Simulation summary

HfSi3O8 (P2/m), on the lattice of GeSi3O8 by PBEsol -> calculated bandgap 1.66 eV
SnSi3Ge4 (I212121) by HSE06@PBE -> calculated bandgap 0.93 eV